DFT results

1. Cd7Ag (Fm-3m): vdW-DF-C09 mean density of states in a window of roughly ±0.4 eV centred on E_F 0.351 states/eV per atom, frequency of the highest optical mode at Γ in the computed cell 176.0 cm^-1
2. Ga3AsBi2 (Cm): DFT (PBE) mean density of states in a window of roughly ±0.4 eV centred on E_F 0.068 states/eV per atom